DFT results

1. Ba2Pd12Si7 (P-6): DFT-r2SCAN Im ε_inter at ħω = 3 eV 11, Im ε_inter at ħω = 5 eV 6.6
2. Y3SbTe2 (P-3m1): r2SCAN+rVV10 orbital-resolved DOS at EF for Y 4d (eV⁻¹ per Y atom) 0.80, orbital-resolved DOS at EF for Sb 5s (eV⁻¹ per Sb atom) 0.005, orbital-resolved DOS at EF for Sb 5p (eV⁻¹ per Sb atom) 0.092, orbital-resolved DOS at EF for Te 5s (eV⁻¹ per Te atom) 0.007, orbital-resolved DOS at EF for Te 5p (eV⁻¹ per Te atom) 0.081